DFT results

Cd7Ag (Fm-3m) by DFT-PBEsol => density of states within about 0.4 eV of the Fermi energy 0.359 states/eV per atom, max. Γ phonon freq. (computed cell) 144.0 cm^-1
LaMnSi (P4/nmm), (100) surface, 10.0 Å film by revPBE => density of states within about 0.2 eV of the Fermi energy 0.796 states/eV per atom, spin polarization around the Fermi energy -20.78 %, largest atomic spin magnetic moment 2.174 Bohr magnetons
ZrTiSi4 (Amm2), (010) surface, 7.2 Å film by DFT (LDA) (remark: doubtful: it includes the strain energy of another functional's geometry) => surface energy γ 2.2 J m-2
TiIrSi2 (P21/m), neutral Ti-on-Ir antisite, 32-atom cell, from the pure elements by DFT-r2SCAN => ΔE$_{f}$ 0.8 eV